Calculated properties

ωB97X-D3(BJ) run on the reactant complex of the gas-phase ligand exchange GaF3 + Zn(C2H5)2 → Ga(C2H5)F2 + Zn(C2H5)F, singlet finished: entropy at 298 K and 1 bar relative to the separated reactants = -172.6 J/(mol K), Ga-C distance (additional bond between the two reactants) = 2.39 Å, Ga-C Mayer bond order (additional bond between the two reactants) = 0.25, total Hirshfeld charge on the first reactant's atoms = -0.16 e
r2SCAN meta-GGA run on molecular O2 interstitial defect in amorphous GaZnO (Ga/Zn = 1/5), charge -2, as a peroxide ion, with O bonded to Zn at 2.00 Å, Zn at 2.01 Å, and O bonded to Zn at 2.03 Å, Zn at 2.04 Å, Zn at 2.18 Å (remark: a learned potential made the glass) finished: O-O bond length = 1.488 Å, highest harmonic wavenumber of the defect's atoms, with the host held = 853 cm-1, mean Bader charge of that O = -0.70 e